{"formula": "carlinite (Tl2S)", "xc": "r2SCAN+rVV10", "Tl 6s orbital occupancy per atom": 1.7, "centroid of the occupied Tl 6s PDOS (E_VBM = 0) [eV]": -4.78, "Tl 6p orbital occupancy per atom": 1.1, "S 3p orbital occupancy per atom": 4.6, "centroid of the occupied S 3p PDOS (E_VBM = 0) [eV]": -2.27}
{"formula": "Pb2MnAlS5", "sg": "Cmc21", "xc": "DFT (r2SCAN)", "Pb 6s orbital occupancy per atom": 1.9, "centroid of the occupied Pb 6s PDOS (E_VBM = 0) [eV]": -7.15, "Pb 6p orbital occupancy per atom": 1.5, "Mn 3d orbital occupancy per atom": 5.2, "centroid of the occupied Mn 3d PDOS (E_VBM = 0) [eV]": -3.16, "Al 3p orbital occupancy per atom": 1.6}
{"formula": "tetragonal Ca2Ga2SiO6(OH)2", "sg": "I-42m", "xc": "DFT (r2SCAN)", "Si 3p orbital occupancy per atom": 0.9, "centroid of the occupied Si 3p PDOS (E_VBM = 0) [eV]": -4.07, "O 2p orbital occupancy per atom": 5.1, "centroid of the occupied O 2p PDOS (E_VBM = 0) [eV]": -2.07}
{"formula": "trigonal NaBaMoF6", "sg": "P312", "xc": "r2SCAN+U", "Ba 5p orbital occupancy per atom": 5.9, "centroid of the occupied Ba 5p PDOS (E_VBM = 0) [eV]": -11.23, "Mo 4d orbital occupancy per atom": 3.8, "centroid of the occupied Mo 4d PDOS (E_VBM = 0) [eV]": -2.35, "F 2p orbital occupancy per atom": 5.7, "centroid of the occupied F 2p PDOS (E_VBM = 0) [eV]": -4.10}
{"formula": "trigonal K3NaMg2Cl8", "sg": "P-3m1", "xc": "r2SCAN+rVV10", "K 3p orbital occupancy per atom": 6.0, "centroid of the occupied K 3p PDOS (E_VBM = 0) [eV]": -11.46, "Cl 3p orbital occupancy per atom": 5.8, "centroid of the occupied Cl 3p PDOS (E_VBM = 0) [eV]": -0.97}
{"formula": "orthorhombic ScAuSi", "sg": "Pnma", "xc": "DFT (r2SCAN)", "Sc 3d orbital occupancy per atom": 1.9, "scandium 3d band centre (filled states only, Fermi level at zero) [eV]": -2.38, "Au 5d orbital occupancy per atom": 9.5, "gold 5d band centre (filled states only, Fermi level at zero) [eV]": -5.91, "Si 3p orbital occupancy per atom": 3.4, "silicon 3p band centre (filled states only, Fermi level at zero) [eV]": -3.57}
{"formula": "tetragonal Sr2Nb5O9", "sg": "P4/mmm", "xc": "DFT (r2SCAN)", "Nb 4d orbital occupancy per atom": 3.3, "niobium 4d band centre (filled states only, Fermi level at zero) [eV]": -4.18, "O 2p orbital occupancy per atom": 5.0, "oxygen 2p band centre (filled states only, Fermi level at zero) [eV]": -6.04}
{"formula": "monoclinic Ni8GaB2", "sg": "C2/m", "xc": "DFT (r2SCAN)", "Ni 3d orbital occupancy per atom": 8.8, "nickel 3d band centre (filled states only, Fermi level at zero) [eV]": -1.98, "Ga 4s orbital occupancy per atom": 1.3, "gallium 4s band centre (filled states only, Fermi level at zero) [eV]": -7.65, "Ga 4p orbital occupancy per atom": 2.6, "gallium 4p band centre (filled states only, Fermi level at zero) [eV]": -3.99}
{"formula": "β-AgVO3", "sg": "Cm", "xc": "DFT (r2SCAN)", "Ag 4d orbital occupancy per atom": 9.8, "centroid of the occupied Ag 4d PDOS (E_VBM = 0) [eV]": -1.77, "V 3d orbital occupancy per atom": 2.9, "centroid of the occupied V 3d PDOS (E_VBM = 0) [eV]": -4.19, "O 2p orbital occupancy per atom": 4.8, "centroid of the occupied O 2p PDOS (E_VBM = 0) [eV]": -3.58}
{"formula": "ScGeSbO6", "sg": "P42nm", "xc": "DFT (r2SCAN)", "Sb 5s orbital occupancy per atom": 0.7, "centroid of the occupied Sb 5s PDOS (E_VBM = 0) [eV]": -8.55, "Sb 5p orbital occupancy per atom": 1.1, "centroid of the occupied Sb 5p PDOS (E_VBM = 0) [eV]": -5.05, "O 2p orbital occupancy per atom": 5.0, "centroid of the occupied O 2p PDOS (E_VBM = 0) [eV]": -2.81}
{"formula": "monoclinic (NO2)AsF6", "sg": "C2/m", "xc": "r2SCAN+rVV10", "O 2p orbital occupancy per atom": 3.9, "centroid of the occupied O 2p PDOS (E_VBM = 0) [eV]": -6.45, "F 2p orbital occupancy per atom": 5.6, "centroid of the occupied F 2p PDOS (E_VBM = 0) [eV]": -1.70}
{"formula": "RbNpN2", "sg": "C2/m", "xc": "DFT (r2SCAN)", "N 2p orbital occupancy per atom": 3.8, "centroid of the occupied N 2p PDOS (E_VBM = 0) [eV]": -2.98}
{"formula": "tetragonal Pt7Al2Sn", "sg": "I4/mmm", "xc": "DFT (r2SCAN)", "Pt 5d orbital occupancy per atom": 9.1, "platinum 5d band centre (filled states only, Fermi level at zero) [eV]": -3.29, "Al 3p orbital occupancy per atom": 2.2, "aluminum 3p band centre (filled states only, Fermi level at zero) [eV]": -4.14, "Sn 5s orbital occupancy per atom": 1.4, "tin 5s band centre (filled states only, Fermi level at zero) [eV]": -8.21}
{"formula": "orthorhombic SrYAgS3", "sg": "Pnma", "xc": "DFT (r2SCAN)", "Ag 4d orbital occupancy per atom": 9.8, "centroid of the occupied Ag 4d PDOS (E_VBM = 0) [eV]": -3.94, "Y 4d orbital occupancy per atom": 1.8, "S 3p orbital occupancy per atom": 5.0, "centroid of the occupied S 3p PDOS (E_VBM = 0) [eV]": -2.37}
{"formula": "orthorhombic Ca2Ag3Zn", "sg": "Fmmm", "xc": "DFT (r2SCAN)", "Ag 4d orbital occupancy per atom": 9.9, "silver 4d band centre (filled states only, Fermi level at zero) [eV]": -5.04, "Zn 3d orbital occupancy per atom": 10, "zinc 3d band centre (filled states only, Fermi level at zero) [eV]": -7.53}
{"formula": "orthorhombic La3AgSn2", "sg": "Pnma", "xc": "DFT (r2SCAN)", "Sn 5s orbital occupancy per atom": 1.4, "tin 5s band centre (filled states only, Fermi level at zero) [eV]": -7.24, "Sn 5p orbital occupancy per atom": 3.1, "tin 5p band centre (filled states only, Fermi level at zero) [eV]": -1.70}
{"formula": "orthorhombic RbCuCdS2", "sg": "Cmme", "xc": "r2SCAN+rVV10", "Rb 4p orbital occupancy per atom": 6.0, "centroid of the occupied Rb 4p PDOS (E_VBM = 0) [eV]": -10.85, "Cu 3d orbital occupancy per atom": 9.7, "centroid of the occupied Cu 3d PDOS (E_VBM = 0) [eV]": -1.47, "Cd 4d orbital occupancy per atom": 10, "centroid of the occupied Cd 4d PDOS (E_VBM = 0) [eV]": -8.15}
{"formula": "BaSrAuGe3", "sg": "Fmmm", "xc": "DFT (r2SCAN)", "Ba 5p orbital occupancy per atom": 6.0, "barium 5p band centre (filled states only, Fermi level at zero) [eV]": -13.84, "Au 5d orbital occupancy per atom": 9.7, "gold 5d band centre (filled states only, Fermi level at zero) [eV]": -5.14, "Ge 4s orbital occupancy per atom": 1.5, "germanium 4s band centre (filled states only, Fermi level at zero) [eV]": -8.88}
{"formula": "Zr2Zn3Ga3", "sg": "Pmmm", "xc": "DFT (r2SCAN)", "Ga 4p orbital occupancy per atom": 2.5, "gallium 4p band centre (filled states only, Fermi level at zero) [eV]": -3.39}
{"formula": "ErCuSn", "sg": "P63/mmc", "xc": "DFT (r2SCAN)", "Er 5d orbital occupancy per atom": 2.2, "erbium 5d band centre (filled states only, Fermi level at zero) [eV]": -2.56, "Cu 3d orbital occupancy per atom": 9.7, "copper 3d band centre (filled states only, Fermi level at zero) [eV]": -3.28, "Sn 5s orbital occupancy per atom": 1.3, "tin 5s band centre (filled states only, Fermi level at zero) [eV]": -8.07}
{"formula": "tetragonal LaYAg2", "sg": "P4/mmm", "xc": "DFT (r2SCAN)", "La 5d orbital occupancy per atom": 2.4, "lanthanum 5d band centre (filled states only, Fermi level at zero) [eV]": -1.94, "La 4f orbital occupancy per atom": 0.2, "lanthanum 4f band centre (filled states only, Fermi level at zero) [eV]": -1.61, "Y 4d orbital occupancy per atom": 2.0, "yttrium 4d band centre (filled states only, Fermi level at zero) [eV]": -1.65}
{"formula": "wurtzite AlAs", "sg": "P63mc", "xc": "DFT (r2SCAN)", "Al 3p orbital occupancy per atom": 1.7, "As 4s orbital occupancy per atom": 1.4, "centroid of the occupied As 4s PDOS (E_VBM = 0) [eV]": -10.79, "As 4p orbital occupancy per atom": 3.9, "centroid of the occupied As 4p PDOS (E_VBM = 0) [eV]": -2.60}
{"formula": "tetragonal Sr2Ag4Sb3As", "sg": "P-4m2", "xc": "r2SCAN+rVV10", "Ag 4d orbital occupancy per atom": 9.8, "silver 4d band centre (filled states only, Fermi level at zero) [eV]": -5.06, "Sb 5s orbital occupancy per atom": 1.7, "antimony 5s band centre (filled states only, Fermi level at zero) [eV]": -9.52, "Sb 5p orbital occupancy per atom": 4.2, "antimony 5p band centre (filled states only, Fermi level at zero) [eV]": -2.78}
{"formula": "tetragonal Zr4GaSb", "sg": "P4/mcc", "xc": "DFT (r2SCAN)", "Sb 5s orbital occupancy per atom": 1.5, "antimony 5s band centre (filled states only, Fermi level at zero) [eV]": -10.50, "Sb 5p orbital occupancy per atom": 3.5, "antimony 5p band centre (filled states only, Fermi level at zero) [eV]": -3.97}
{"formula": "triclinic Hf2ON2", "sg": "P1", "xc": "DFT (r2SCAN)", "Hf 5d orbital occupancy per atom": 1.9, "centroid of the occupied Hf 5d PDOS (E_VBM = 0) [eV]": -3.45, "O 2p orbital occupancy per atom": 5.0, "centroid of the occupied O 2p PDOS (E_VBM = 0) [eV]": -4.24, "N 2p orbital occupancy per atom": 4.2, "centroid of the occupied N 2p PDOS (E_VBM = 0) [eV]": -2.30}
{"formula": "rhombohedral La2Zn12Al5", "sg": "R-3m", "xc": "DFT (r2SCAN)", "La 5d orbital occupancy per atom": 3.1, "lanthanum 5d band centre (filled states only, Fermi level at zero) [eV]": -2.52, "La 4f orbital occupancy per atom": 0.2, "lanthanum 4f band centre (filled states only, Fermi level at zero) [eV]": -1.38, "Zn 3d orbital occupancy per atom": 9.9, "zinc 3d band centre (filled states only, Fermi level at zero) [eV]": -8.00}
{"formula": "monoclinic Sr4BiI5", "sg": "C2/m", "xc": "r2SCAN+rVV10", "Bi 6s orbital occupancy per atom": 1.8, "centroid of the occupied Bi 6s PDOS (E_VBM = 0) [eV]": -9.45, "Bi 6p orbital occupancy per atom": 5.1, "centroid of the occupied Bi 6p PDOS (E_VBM = 0) [eV]": -0.79, "I 5p orbital occupancy per atom": 5.7, "centroid of the occupied I 5p PDOS (E_VBM = 0) [eV]": -3.34}
{"formula": "tetragonal Cs4RbNp3O12", "sg": "I4/mmm", "xc": "r2SCAN+U", "Cs 5p orbital occupancy per atom": 5.9, "centroid of the occupied Cs 5p PDOS (E_VBM = 0) [eV]": -6.48, "Rb 4p orbital occupancy per atom": 5.9, "centroid of the occupied Rb 4p PDOS (E_VBM = 0) [eV]": -9.22, "Np 6d orbital occupancy per atom": 1.7, "centroid of the occupied Np 6d PDOS (E_VBM = 0) [eV]": -3.23}
{"formula": "tetragonal Hf2Ni9Ge", "sg": "P4/mmm", "xc": "DFT (r2SCAN)", "Ge 4p orbital occupancy per atom": 3.1, "germanium 4p band centre (filled states only, Fermi level at zero) [eV]": -5.05}
{"formula": "monoclinic La6Sn2BiSe3", "sg": "C2/m", "xc": "r2SCAN+rVV10", "Se 4p orbital occupancy per atom": 4.6, "selenium 4p band centre (filled states only, Fermi level at zero) [eV]": -4.00}
{"formula": "monoclinic K2ZnZr2F12·6H2O", "sg": "P2_1/c", "xc": "DFT (r2SCAN)", "K 3p orbital occupancy per atom": 6.0, "centroid of the occupied K 3p PDOS (E_VBM = 0) [eV]": -10.17, "Zn 3d orbital occupancy per atom": 10, "centroid of the occupied Zn 3d PDOS (E_VBM = 0) [eV]": -3.05, "Zr 4d orbital occupancy per atom": 1.5, "centroid of the occupied Zr 4d PDOS (E_VBM = 0) [eV]": -3.71}
{"formula": "monoclinic Nb6CoRu5", "sg": "C2/m", "xc": "DFT (r2SCAN)", "Nb 4d orbital occupancy per atom": 4.1, "niobium 4d band centre (filled states only, Fermi level at zero) [eV]": -2.98, "Co 3d orbital occupancy per atom": 7.7, "cobalt 3d band centre (filled states only, Fermi level at zero) [eV]": -2.74, "Ru 4d orbital occupancy per atom": 7.3, "ruthenium 4d band centre (filled states only, Fermi level at zero) [eV]": -3.12}